{"compound": "hydroxylated (101) face of α-cristobalite SiO2 with 4.9 OH nm⁻² present as single silanols", "system": "band of the antisymmetric Hf-O stretch of O bonded to C and Hf (one mode per cell) at the reacting site after the step O-Hf(OMe)3* → O-HfH(OMe)2* + H2C=O (earlier: Hf(OMe)4 monomer binds at O-H and loses OMe as MeOH), simulation cell of 1.6 nm²", "method": "PBEsol", "remark": "not checked against measurements; another conformer than in r2SCAN+rVV10; the product may have lower forms; less sure, as it couples to atoms that were held; rough, from few k-points", "infrared intensity (per cell, summed over both in-plane directions) [km/mol]": 210}
{"compound": "clean rutile GeO2(110)", "system": "ordered monolayer of the phosphonic acid C4H11O3P (R-PO(OH)2 → RPO3H* + H*, R = butyl, H* on a surface anion), packing density 2.8 molecules/nm², 1 per supercell", "method": "rev-vdW-DF2", "remark": "this kind of calculation missed its lab check; sensitive to the slab's thickness; such changes were mostly too negative", "change in work function on coating (the step in the vacuum level, with no band bending) [eV]": -2.36}